{"formula": "SrSnP₂O₈", "sg": "P3̄, no. 147", "case": "neutral vacant O site (2-fold site), 36-atom cell", "experimental value": "undoped SrSnP2O8 (phase not stated): optical gap 3.76 eV (UV absorption edge, UV-Vis absorption)", "xc": "GW (G0W0@r²SCAN)", "calculated largest energy gap near the Fermi level [eV]": 6.626, "calculated gap between the highest occupied and lowest unoccupied levels [eV]": 6.626}